DFT results

| compound | system | theory | remark | result |
|---|---|---|---|---|
| SiOCH model surface of methylated a-SiO2 (2.8 Si-CH3/nm², 1.4 OH/nm²) | WCl5 adsorbed, surface cell area 1.45 nm², p = 10 Pa | transition-state theory on optB88-vdW//r2SCAN+rVV10 | not checked against measurements; one patch of a glass that a learned potential made; the slab may have a lower form | log10 θeq of the intact molecule at 250 °C, neglecting reactions -5.4 |
| clean tungsten (110) surface | methoxo(methyl)bis(methylcyclopentadienyl)hafnium adsorbed on a full inhibitor layer of butanethiol (bound by BuSH → C4H9* + S* + ½ H2; 2.7 per nm²), surface cell area 1.48 nm², p = 10 Pa | transition-state theory on r2SCAN+rVV10 | not checked against measurements; with estimated vibrations | log10 θeq of the intact molecule at 250 °C, neglecting reactions -7.0 |
| clean ruthenium (0001) surface | MoCl5 adsorbed on a full inhibitor layer of trimethoxy(propyl)silane (bound by Si(nPr)(OMe)3 → SiC6H15O3* + ½ H2; 1.9 per nm²), surface cell area 1.57 nm², p = 10 Pa | transition-state theory on rev-vdW-DF2//r2SCAN+rVV10 | not checked against measurements; its electronic state is in doubt; the inhibitors move aside, over an unknown barrier; with estimated vibrations | log10 θeq of the intact molecule at 400 °C, neglecting reactions 0.0 |
| (0001) surface of β-Si3N4 with 6.0 OH and 6.0 NH groups per square nanometre | aniline adsorbed, surface cell area 1.50 nm², p = 10 Pa | transition-state theory on ωB97M-V//r2SCAN+rVV10 | not checked against measurements; the slab has a lower form | log10 θeq of the intact molecule at 250 °C, neglecting reactions -6.1 |